DFT results

compound & symmetry & theory & remark & result \\
\hline
ScHf2ZrN4 & P2/m & r2SCAN & - & C11 482 GPa; C12 132 GPa; C13 154 GPa; C22 491 GPa; C23 156 GPa; C33 464 GPa \\
LaSbF8 & No. 11 & r2SCAN & - & C44 11.5 GPa; C55 16.2 GPa; C66 14.2 GPa; C15 4.2 GPa; C25 0.3 GPa; C35 5.2 GPa \\
Pd6Ag2Sn & C2/m & r2SCAN & elastically unstable & C11 242 GPa; C12 110 GPa; C13 101 GPa; C22 255 GPa; C23 89.1 GPa; C33 266 GPa \\
Ti2NbBi & No. 123 & r2SCAN & - & C11 201 GPa; C12 94.3 GPa; C13 75.2 GPa; C33 240 GPa; C44 60.9 GPa; C66 61.3 GPa \\
MgGeO3 & P21/m & r2SCAN+rVV10 & - & C11 225 GPa; C12 41.4 GPa; C13 39.4 GPa; C22 312 GPa; C23 9.1 GPa; C33 65.1 GPa \\
Ti4Mn3Rh & No. 47 & r2SCAN & - & C44 97.6 GPa; C55 58.9 GPa; C66 58.7 GPa \\
Y2Rh3Zn & No. 166 & r2SCAN & - & C11 216 GPa; C12 87.2 GPa; C13 104 GPa; C33 238 GPa; C44 31.4 GPa; C14 13.5 GPa \\
Rb4SnO4 & No. 2 & r2SCAN & - & C45 -1.9 GPa; C46 0.3 GPa; C56 -0.1 GPa \\